Simulation summary

The etch step (*O)3Si(CH3) + HF(g) + H2O(g) → (*O)2SiF(CH3) + *OH + H2O(g) (HF breaking the Si-O back bond, with H2O as the proton's relay) on amorphous SiO$_2$ with a surface Si-CH$_3$ density of 4.1 nm⁻² (initial coordination shell of the reacting Si: 3 O at 1.61, 1.64 and 1.66 Å plus 1 C at 1.84 Å, scissile bond 1.66 Å, supercell area 1.45 nm²) was studied in rev-vdW-DF2//r2SCAN+rVV10 (remark: not checked against measurements; one patch of a glass that a learned potential made; one site of one small amorphous model), where its co-adsorption energy of both molecules before reaction (negative if bound) equals -1.08 eV and its reaction energy (from the separated reactants to the separated products, at the best site found) equals -1.82 eV.
Within HSE06-D3(BJ)//r2SCAN+rVV10, the etch step (*Si)SiF3 + HF(g) + H2O(g) → *SiH + H2O(g) + SiF4(g) (HF breaking the last Si-Si back bond, with H2O as the proton's relay) on Si(111), with one H on each top Si atom (1.15 nm² cell) (remark: not checked against measurements) is found to have a co-adsorption energy of both molecules before reaction (negative if bound) of -0.74 eV, a reaction energy (from the separated reactants to the separated products) of -0.97 eV, a reaction energy (from the separated reactants to the adsorbed products, before desorption) of -1.32 eV and a desorption energy of both gaseous products of 0.36 eV.
The etch step (*N)SiF3 + H2O(g) + H2O(g) → *NH + H2O(g) + SiF3(OH)(g) (H2O breaking the last Si-N back bond, with a second H2O as the proton's relay; once the site has reacted with 2 HF; the site also has a dative bond) on β-Si$_3$N$_4$ (0001) slab with 6.0 surface NH$_2$ and 6.0 surface NH per square nanometer (1.50 nm² slab cell) was studied in HSE06-D3(BJ)//r2SCAN+rVV10 (remark: not checked against measurements; the reference surface relaxed to a lower form), where its co-adsorption energy of both molecules before reaction (negative if bound) equals -1.10 eV.
Within HSE06-D3(BJ)//r2SCAN+rVV10 with a ωB97M-V cluster correction, the etch step (*Ge)2(*GeH)GeF + HF(g) + H2O(g) → (*Ge)2GeF2 + *GeH2 + H2O(g) (HF breaking the Ge-Ge dimer bond, with H2O as the proton's relay) on Ge(100)(2×1) with two H atoms per dimer (one on each Ge) (A$_{cell}$ = 1.28 nm²) (remark: not checked against measurements) is found to have a co-adsorption energy of both molecules before reaction (negative if bound) of -0.86 eV, a reaction energy (from the separated reactants to the separated products) of -0.65 eV, a reaction energy (from the separated reactants to the adsorbed products, before desorption) of -0.96 eV and a desorption energy of the gaseous product of 0.31 eV.